Simulation summary

Q: What does PET-MAD, in a cluster expansion on structures that the potential relaxed and DFT didn't give for monoclinic MgHf2Ti3N6 (C2/m) (pair: Mg Ti)?
A: The critical temperature for disordering predicted by a machine-learned interatomic potential's cluster expansion is 470 K, the onset temperature of the fully disordered phase (ML-potential cluster expansion) is 2640 K, the antisite fraction at 1000 K from an MLIP-based cluster expansion is 53 % and the E_ord (MLIP-CE) is 10 meV atom⁻¹.